Computed values

Task: estimate the transition-state theory on HSE06-D3(BJ)//r2SCAN+rVV10 result for GeCl4 adsorbed on amorphous HfO2 with 6.7 OH per nm² (1.19 nm² cell, gas at 10 Pa) (remark: not checked against measurements; one patch of a glass that a learned potential made).
Answer: log10 of the equilibrium fractional coverage by the intact molecule at 250 °C, ignoring reactions -1.0

Task: estimate the rev-vdW-DF2//r2SCAN+rVV10 result for the reaction HfCp(NMe2)3 → Hf(C5H5)(NMe2)2* + NMe2* (HfCp(NMe2)3 = (cyclopentadienyl)tris(dimethylamido)hafnium) at a full inhibitor layer of isopropanol (bound by iPrOH → C3H7O* + ½ H2; 3.4 per nm²), less one molecule per cell, on Cu (111), bare (simulation cell cross-section 1.48 nm²) (remark: not checked against measurements; the inhibitors move aside, over an unknown barrier).
Answer: reaction energy from the separated reactants to the adsorbed products 1.20 eV

Q: What does r2SCAN+rVV10 give for H2 adsorbed on a full inhibitor layer of 2,2,6,6-tetramethyl-3,5-heptanedione (enol) (bound by Hthd → C11H19O2* + ½ H2; 1.3 per nm²) on Mo (110), bare (simulation cell cross-section 1.54 nm²) (remark: this method missed its lab check on layers' densities and losses; a bond of the adsorbed molecule is much longer than in the gas)?
A: The molecular adsorption energy, E(surface + molecule) − E(surface) − E(molecule) is -0.48 eV.

Q: What does rev-vdW-DF2//r2SCAN+rVV10 give for an inhibitor layer of pinacolborane (bound by HBpin → HBpin*) on bare TiN(100) surface (simulation cell cross-section 1.78 nm²) (remark: r2SCAN+rVV10 missed its lab check on layers' densities and losses; its electronic state is in doubt)?
A: The coverage at saturation, defined by site exhaustion or by further molecules gaining over 0.5 eV less than the first is 2.2 molecules per nm².

Q: What does r2SCAN+rVV10 give for tris(tert-butoxy)(hydroxy)silane adsorbed on a full inhibitor layer of (dimethylamino)trimethylsilane (bound by SiMe3(NMe2) + H* → SiC3H9* + C2H7N; 0.7 per nm²) on methyl-functionalized amorphous SiO₂ (model of SiOCH) with 2.8 Si-CH₃/nm² and 1.4 OH/nm² (simulation cell cross-section 1.45 nm²) (remark: not checked against measurements; one patch of a glass that a learned potential made; the slab may have a lower form)?
A: The molecular adsorption energy, E(surface + molecule) − E(surface) − E(molecule) is -0.94 eV.

Task: estimate the transition-state theory on optB88-vdW//r2SCAN+rVV10 result for tetrakis(dimethylamido)hafnium adsorbed on a full inhibitor layer of 1-octanethiol (bound by OctSH → C8H17S* + ½ H2; 6.1 per nm²), less one molecule per cell, on W (110), bare (simulation cell cross-section 1.48 nm²) (remark: not checked against measurements; with estimated vibrations).
Answer: lg(k_des/s⁻¹), molecular desorption, T = 150 °C 10.9 and lg(k_des/s⁻¹), molecular desorption, T = 250 °C 12.5

Q: What does rev-vdW-DF2//r2SCAN+rVV10 give for TiI4 adsorbed on a full inhibitor layer of butanethiol (bound by BuSH → C4H9S* + ½ H2; 5.7 per nm²), less one molecule per cell, on Ru (0001), bare (simulation cell cross-section 1.57 nm²) (remark: not checked against measurements; the adsorbed precursor is ionized, so this holds only at about one per cell)?
A: The molecular adsorption energy, E(surface + molecule) − E(surface) − E(molecule) is -0.87 eV.

Task: estimate the r2SCAN+rVV10 result for the reaction Ru(tmm)(CO)3 → Ru(tmm)(CO)2* + CO (Ru(tmm)(CO)3 = tricarbonyl(trimethylenemethane)ruthenium) at a full inhibitor layer of pinacolborane (bound by HBpin + H* → BC6H12O2* + H2; 1.7 per nm²) on a-Si₃N₄ slab terminated by NH₂ (4.3 nm⁻²) and NH (4.3 nm⁻²) (simulation cell cross-section 1.16 nm²) (remark: not checked against measurements; from a constrained structure, not a true saddle; its edge-sharing tetrahedra may be unusually reactive; one patch of a glass that a learned potential made; the constraint may raise the top; the slab has a lower form).
Answer: apparent activation energy relative to the separated reactants 2.48 eV, activation energy from the adsorbed state 3.04 eV and change in transition-state energy due to the inhibitor (inhibited − uninhibited, most favorable site on each) 1.56 eV